Computed values

1. Si-terminated IrSi(011) surface with one Si atom at 1.5 Å depth replaced by Sb, lattice constants ordered b < a < c: BEEF-vdW on rescaled rev-vdW-DF2 geometries (remark: the same calculation in rev-vdW-DF2 missed its lab check on pure metals; metastable, as the impurity lies lower away from the site) formation energy of substitutional Sb at the Si site relative to SbH3(g) − 3/2 H2(g) and Si(s) 0.25 eV
2. gaseous OsBr4⁻, quartet, anion of: osmium tetrabromide: ωB97X-D3(BJ) Os(center)–Br(ligand) distance 2.426 Å, smallest angle between two Os–Br bonds at the same Os atom 90 deg, largest Br–Os–Br bond angle 180 deg
3. clean copper (100) surface, ordered monolayer of the thiol C4H10S (R-SH → RS* + ½ H2, R = butyl), coverage 4.51 molecules nm⁻², 2 per surface cell: rev-vdW-DF2 (remark: not checked against measurements; without the metal adatoms that real thiolates bind) average reaction energy per adsorbate (uncoated surface and gas as reference, negative = favourable) -1.69 eV, ΔE_rxn per unit area (vs uncoated surface + gas, negative if exothermic) -7.6 eV/nm²
4. gas-phase reaction Hf(OMe)3(OEt) → Hf(OH)(OMe)3 + C2H4: r²SCAN-D4//PBE0-D3(BJ) (remark: not checked against measurements) ΔrH(298 K) 68.0 kJ mol⁻¹